First-principles data

DFT (r2SCAN) run on Ce5Ru3Al2 (I213) finished: average volume per atom = 22.6 Å³ per atom
DFT (r2SCAN) run on RbOCN (Pnma) finished: average volume per atom = 22.8 Å³ per atom
DFT (r2SCAN) run on Na5Sb2 (R-3m) finished: average volume per atom = 29.1 Å³ per atom
DFT (r2SCAN) run on BiSnSbO6 (P312) finished: average volume per atom = 13.7 Å³ per atom
DFT (PBEsol) run on In4Sn (P3m1) finished: average volume per atom = 25.8 Å³ per atom
DFT (r2SCAN) run on MgPdAl2 (Cmcm) finished: average volume per atom = 17.1 Å³ per atom
DFT (PBEsol) run on Hf3CN2 (Immm) finished: average volume per atom = 11.7 Å³ per atom
r2SCAN+rVV10 run on ZnP5S3 (P-1) finished: average volume per atom = 21.7 Å³ per atom